Simulation summary

Compound, Symmetry, Method, Calculated Eg (with SOC) [eV]
yttrium scandium gold silicide YScAu2Si2, "P3m1, #156", HSE06, 0.00